TaMoSe4 (space group P-6m2), Cl substituting for Se (next to 3 Ta), 1 in 16 by PBE+D3(BJ) => density of states within about 0.4 eV of the Fermi level 0.266 states/eV per atom
YF3 (space group P-3m1), (10-10) surface, 10.2 Å film by PBE0@PBE => calculated band gap 10.00 eV